When Sc_Zr in monoclinic ZrO2 (P2_1/c, monoclinic) (charge 0, spin 1/2, about C1 symmetry, nucleus: O with 2 Zr at 2.02 to 2.05 Å and 1 Sc at 2.15 Å, 2.74 Å from the atom with the most spin) is calculated with HSE (remark: a lower, rearranged state exists), the Np↑ − Np↓ in the atom's PAW sphere is 0.025 electrons.